- a-SiO2 on a-InGaZnO4 (model 2), In atom (bonded to 4 O at 2.05 to 2.14 Å and 1 Cl at 2.55 Å; bonded to the added Cl; 1.4 Å into the amorphous InGaZnO4 from the interface) at an O vacancy with added Cl (charge +1; 0.4 Å into the amorphous SiO2 from the interface) in a stack: PBEsol ΔSCF on HSE06 geometries (remark: atoms' shifts narrowly missed their lab check; one small model of the interface; includes a wider rearrangement of the stack) defect-induced shift in the In 3d binding energy of the same atom 0.54 eV, initial-state part of the defect-induced In 3d BE shift (same atom, with vs. without the defect) 0.66 eV, final-state (screening) contribution to the In 3d binding energy shift relative to the same atom in the defect-free structure -0.12 eV